isolated Ag adatom at a close-packed step edge of Au(100) / RPBE (remark: the same calculation in r2SCAN+rVV10 missed its lab check on barriers) / diffusion barrier for hops on the terrace above the step: 0.417 eV / migration barrier along the step bottom, by hopping: 0.265 eV / step-down diffusion barrier via the hopping mechanism, relative to the upper-edge site: 0.507 eV / excess energy of the hop-down transition state over the terrace-hop transition state: 0.082 eV / E<sub>ex</sub> for descent of the step (from the upper edge): 0.447 eV / Schwoebel barrier for exchange at the step edge (descent saddle less terrace saddle): 0.022 eV
isolated Ni adatom at a close-packed step edge of Pt(100) / r2SCAN+rVV10 (remark: this method missed its lab check on barriers) / diffusion barrier for hops on the terrace above the step: 0.955 eV / migration barrier along the step bottom, by hopping: 0.656 eV / step-down diffusion barrier via the hopping mechanism, relative to the upper-edge site: 1.038 eV / excess energy of the hop-down transition state over the terrace-hop transition state: 0.173 eV / E<sub>ex</sub> for descent of the step (from the upper edge): 0.881 eV / Schwoebel barrier for exchange at the step edge (descent saddle less terrace saddle): 0.016 eV
single ruthenium adatom at a B step with a triangular microfacet on Ru(0001), with W in every third edge site / r2SCAN+rVV10 (remark: this method missed its lab check on barriers; the slab's magnetism may be an artefact; the added element's arrangement is assumed) / diffusion barrier for hops on the terrace above the step: 0.562 eV / Schwoebel barrier for exchange at the step edge (descent saddle less terrace saddle): 0.230 eV
a single In adatom at an A step (with a square microfacet) of Pd(111) / r2SCAN+rVV10 (remark: this method missed its lab check on barriers; the slab's magnetism may be an artefact) / diffusion barrier for hops on the terrace above the step: 0.093 eV / migration barrier along the step bottom, by hopping: 0.314 eV / step-down diffusion barrier via the hopping mechanism, relative to the upper-edge site: 0.394 eV / excess energy of the hop-down transition state over the terrace-hop transition state: 0.402 eV / E<sub>ex</sub> for descent of the step (from the upper edge): 0.423 eV / Schwoebel barrier for exchange at the step edge (descent saddle less terrace saddle): 0.430 eV
a single Mn adatom at a B step (with a triangular microfacet) of Ag(111) / r2SCAN+rVV10 (remark: this method missed its lab check on barriers) / diffusion barrier for hops on the terrace above the step: 0.043 eV / migration barrier along the step bottom, by hopping: 0.234 eV / step-down diffusion barrier via the hopping mechanism, relative to the upper-edge site: 0.409 eV / excess energy of the hop-down transition state over the terrace-hop transition state: 0.387 eV / E<sub>ex</sub> for descent of the step (from the upper edge): 0.084 eV / Schwoebel barrier for exchange at the step edge (descent saddle less terrace saddle): 0.062 eV
lone Ru adatom at a square-microfaceted A step on Hf(0001) / r2SCAN+rVV10 (remark: this method missed its lab check on barriers; the slab's magnetism may be an artefact) / diffusion barrier for hops on the terrace above the step: 0.287 eV / migration barrier along the step bottom, by hopping: 0.969 eV / step-down diffusion barrier via the hopping mechanism, relative to the upper-edge site: 0.587 eV / excess energy of the hop-down transition state over the terrace-hop transition state: -0.028 eV / E<sub>ex</sub> for descent of the step (from the upper edge): 0.522 eV / Schwoebel barrier for exchange at the step edge (descent saddle less terrace saddle): -0.093 eV
a single Mn adatom at a B step (with a triangular microfacet) of Ir(111) / PBEsol (remark: the same calculation in r2SCAN+rVV10 missed its lab check on barriers) / diffusion barrier for hops on the terrace above the step: 0.202 eV / migration barrier along the step bottom, by hopping: 0.457 eV / step-down diffusion barrier via the hopping mechanism, relative to the upper-edge site: 0.440 eV / excess energy of the hop-down transition state over the terrace-hop transition state: 0.269 eV / E<sub>ex</sub> for descent of the step (from the upper edge): 0.909 eV / Schwoebel barrier for exchange at the step edge (descent saddle less terrace saddle): 0.738 eV
isolated Ni adatom at a close-packed step edge of W(110) / RPBE (remark: the same calculation in r2SCAN+rVV10 missed its lab check on barriers) / diffusion barrier for hops on the terrace above the step: 0.464 eV / migration barrier along the step bottom, by hopping: 0.468 eV / step-down diffusion barrier via the hopping mechanism, relative to the upper-edge site: 0.702 eV / excess energy of the hop-down transition state over the terrace-hop transition state: 0.389 eV
lone Co adatom at a square-microfaceted A step on Re(0001) / PBEsol (remark: the same calculation in r2SCAN+rVV10 missed its lab check on barriers; functionals disagree on its spin) / diffusion barrier for hops on the terrace above the step: 0.409 eV / migration barrier along the step bottom, by hopping: 1.049 eV / step-down diffusion barrier via the hopping mechanism, relative to the upper-edge site: 0.867 eV / excess energy of the hop-down transition state over the terrace-hop transition state: 0.459 eV / E<sub>ex</sub> for descent of the step (from the upper edge): 0.767 eV / Schwoebel barrier for exchange at the step edge (descent saddle less terrace saddle): 0.359 eV